{"formula": "AgIn₄(100) surface", "sg": "I4/m", "case": "3.4 Å thick film", "xc": "DFT-HSE06", "calculated bandgap [eV]": 0.00}
{"formula": "SrSeO₄", "sg": "Cmcm", "xc": "DFT-HSE06", "unit-cell parameter a [angstrom]": 7.535, "lattice parameter b [angstrom]": 6.739, "unit-cell parameter c [angstrom]": 7.582, "D_calc [g/cc]": 3.978, "mean nearest-neighbour (NN) spacing [angstrom]": 1.783, "min. internuclear distance [angstrom]": 1.636, "experimental value": "SrSeO4 (P21/c): density 4.25 g/cm³"}
{"formula": "In₂SSeTe", "sg": "Cm", "case": "2D sheet, 1L", "xc": "TASK", "remark": "doubtful", "conduction band minimum below the vacuum level [eV]": 4.67}
{"formula": "NbRh", "sg": "P4/mmm", "xc": "WC", "DOS within ~0.2 eV of E_F [states/eV per atom]": 0.825, "Fermi velocity averaged over the Fermi surface [10⁵ m/s]": 6.081}
{"formula": "Nb₂TiSe₆", "case": "P(Se) defect (next to 1 Nb and 2 Ti) in a sheet, substituted fraction x = 1/18", "xc": "DFT-HSE06", "work function Φ [eV]": 5.08}
{"formula": "Ti₂MoAl₃", "sg": "Cmmm", "xc": "DFT-HSE06", "DOS within ~0.2 eV of E_F [states/eV per atom]": 0.554}
{"formula": "Ba₂Nb₅O₉", "sg": "P4/mmm", "case": "Se(O) defect (site 1 of 4), substituted fraction x = 1/18", "xc": "DFT-r2SCAN", "unit-cell parameter a [angstrom]": 4.285, "unit-cell parameter c [angstrom]": 12.14, "average distance from the impurity site to the 4 nearest atoms [angstrom]": 2.376, "ΔV_atom/V_atom [%]": 4.199}
{"formula": "Zr₄NbC₄", "case": "(001) slab, approximately 9 Å thick, indexed in the ordered unit cell, with B on the outermost C sites", "xc": "HSEsol", "calculated bandgap [eV]": 0.00}
{"formula": "Y₂Ni₄GeSb₃", "sg": "C222", "case": "Pd(Ni) defect (site 2 of 3), substituted fraction x = 1/12", "xc": "DFT-PBEsol", "DOS within ~0.4 eV of E_F [states/eV per atom]": 0.451}
{"formula": "ScZr₄Se₈", "sg": "R-3m", "xc": "DFT-r2SCAN", "DOS within ~0.4 eV of E_F [states/eV per atom]": 0.419}
{"formula": "TiSi₃O₈", "sg": "P3", "case": "neutral V(O) defect (site 4 of 4), 36-site supercell, all Δμ = 0 relative to the elemental phases", "xc": "WC", "remark": "doubtful: it includes the strain energy of another functional's geometry", "defect formation enthalpy ΔH_f [eV]": 5.22}
{"formula": "ordered Ba₀.₅Sr₁.₅Ir₄CuSb₃", "sg": "Fmm2", "xc": "PET-OMat-S (machine-learned potential)", "mean atomic volume [A^3/atom]": 21.6}
{"formula": "La₂ZnGe", "sg": "Fm-3m", "xc": "AM05", "DOS within ~0.4 eV of E_F [states/eV per atom]": 0.685}
{"formula": "BaSrPdGa(11-20) surface", "sg": "R3m", "case": "4.4 Å thick film", "xc": "DFT-PBEsol", "work function Φ [eV]": 2.73}
{"formula": "Nb₄AlGeC₂", "sg": "P-6m2", "xc": "TPSS", "DOS within ~0.4 eV of E_F [states/eV per atom]": 0.415}
{"formula": "ScRhAs(10-10) surface", "sg": "P-62m", "case": "11.4 Å thick film", "xc": "DFT-r2SCAN", "work function Φ [eV]": 3.54}
{"formula": "Sc₂MoAl₃", "sg": "R-3m", "case": "neutral V(Sc) defect, supercell of 24 atoms", "xc": "DFT-r2SCAN", "mean outward NN displacement Δr around the defect [angstrom]": -0.003, "maximum host-atom displacement Δr_max [angstrom]": 0.119}
{"formula": "Rb3BiF6", "sg": "R3", "case": "neutral Rb vacancy (site 1 of 3), 30-atom cell, from the pure elements", "xc": "DFT-HSE06", "defect formation enthalpy ΔH_f [eV]": 4.71}
{"formula": "A15 V₃Ir", "case": "Pb(V) defect, substituted fraction x = 1/24", "xc": "PET-OMat-S (machine-learned potential)", "ΔE_sub [eV]": 3.10}
{"formula": "TaGeSb", "case": "(100) slab, approximately 7 Å thick, indexed in the ordered unit cell, with Zr on the outermost Ta sites", "xc": "DFT (LDA)", "DOS within ~0.2 eV of E_F [states/eV per atom]": 0.528}
{"formula": "Ba₂IrCu", "sg": "R3m", "case": "neutral V(Cu) defect, supercell of 28 atoms", "xc": "DFT-r2SCAN", "DOS within ~0.4 eV of E_F [states/eV per atom]": 0.642}
{"formula": "Pd6CuZn2", "sg": "Fmmm", "case": "(100) surface, 6.0 Å film", "xc": "DFT-PBEsol", "DOS within ~0.2 eV of E_F [states/eV per atom]": 0.759}
{"formula": "B2 MnPd", "case": "Cd(Mn) defect, substituted fraction x = 1/16", "xc": "DFT-r2SCAN", "DOS within ~0.4 eV of E_F [states/eV per atom]": 0.464, "degree of spin polarisation around E_F [%]": -3.37, "total spin moment per cell [Bohr magnetons]": 4.751, "largest atomic spin magnetic moment [Bohr magnetons]": 4.132}
{"formula": "LaAlTaNbO₈", "sg": "P2", "xc": "HSE12", "calculated bandgap [eV]": 5.58}